First-principles data

Formula & Symmetry & Theory & Nearest neighbours (Sn–Sn) [Å] & Nearest neighbours (Y–Sn) [Å] \\
\hline
orthorhombic YSn3 & Cmcm & r2SCAN & 2.89 & 3.19 \\